1. PtTa$_2$W (P4/mmm, no. 123): r²SCAN resistivity times mean free path, ρλ (mean over directions) 9.856 10⁻¹⁶ Ω m², resistivity times mean free path, ρλ (in the basal plane) 10.09 10⁻¹⁶ Ω m², resistivity times mean free path, ρλ (along c) 9.417 10⁻¹⁶ Ω m², Poisson's ratio (Hill average) 0.348, longitudinal speed of sound in a polycrystal 4.519 km/s, transverse speed of sound in a polycrystal 2.183 km/s
2. TaZrN$_2$ (P-6m2, no. 187): GGA-PBEsol resistivity times mean free path, ρλ (mean over directions) 12.50 10⁻¹⁶ Ω m², resistivity times mean free path, ρλ (in the basal plane) 18.65 10⁻¹⁶ Ω m², resistivity times mean free path, ρλ (along c) 7.534 10⁻¹⁶ Ω m², Poisson's ratio (Hill average) 0.263, longitudinal speed of sound in a polycrystal 6.923 km/s, transverse speed of sound in a polycrystal 3.927 km/s